- InAs (F-43m), Cd on In's site at the antiphase boundary on (110), after sliding sideways from the ideal structure, charge -1: r²SCAN Bader charge of Cd at the site nearest the fault plane 0.37 e, nearest-neighbor distance of Cd on the site nearest the fault plane 2.631 Å, cadmium Bader net charge away from the fault (bulk-like site) 0.56 e, Cd nearest-neighbour distance far from the fault plane 2.636 Å
- single Cd atom on suspended single-layer 1H-WSe2 with one V_Se in the top face, deposited from above, final relaxed position: r²SCAN+rVV10 q_Bader(Cd) 0.38 e, local magnetic moment on the Cd atom from Hirshfeld partitioning 0.17 Bohr magnetons, total magnetic moment 2 Bohr magnetons, nearest-neighbour Cd–W distance 2.82 Å